Computed values

PBE+D3(BJ) gives 1T-titanium(IV) telluride in P-3m1, #164 a DOS within ~0.2 eV of E_F of 0.472 states/eV per atom and an average Fermi velocity of 4.565 10⁵ m/s.
r2SCAN predicts that barium aluminum tantalate in Fm-3m, #225 has an atomic volume of 13 A^3/atom.
PBEsol gives Au3CdSn in P3m1, #156 (under +2.4% shear between [11-20] and [0001]) (remark: doubtful) a minimum first-shell coordination distance d_min of Sn of 2.760 Å and a longest Sn–X distance (X = first-shell neighbor) of 3.355 Å.
PBE+D3(BJ) gives Ti2Sn2S7Se in P3m1 (+1.6% uniaxial strain along [1-100]) an atomic volume of 21 A^3/atom.
MACE-MPA-0 (machine-learned potential) predicts that MgZnO2 in C2/m, #12 (uniaxially strained by -1% along [001]) has a strain energy of 0.721 meV/atom and a stress along the uniaxial loading direction (positive for tension) of -2.339 GPa.
PW91 gives B3 hafnium(III) nitride ((001)-plane biaxial strain: -2.4%) a DOS within ~0.2 eV of E_F of 0.323 states/eV per atom, an average Fermi velocity of 7.374 10⁵ m/s, a strain energy of 16.60 meV/atom and a direction-averaged in-plane stress σ_ip (positive for tension) of -7.577 GPa.
PBE0@PBE gives La5YO9 in P3m1, #156 ((0001)-plane biaxial strain: +2.4%) a computed E_gap of 6.3 eV.
PBEsol gives CrMn3Ge4 in R3, #146 (uniaxially strained by -2.4% along [0001]) a magnetization M of 0.8 μ_B/atom.